Calculated properties

Task: estimate the r²SCAN result for a Pb substitutional on Ga ($\mathrm{Pb_{Ga}}$) (site 1 of 2) in InGa$_{2}$Al$_{2}$Sb$_{5}$ (Cm, monoclinic) (1 in every 6 substituted).
Answer: lattice constant a 14.68 Å, b lattice parameter 4.482 Å, c-axis length 10.87 Å, average distance from the impurity site to the 4 nearest atoms 2.941 Å and relative change in volume per atom 2.935 %

Q: What does r²SCAN give for a (110) film of V5Cr3 (about 8 Å thick)?
A: The WF is 4.84 eV.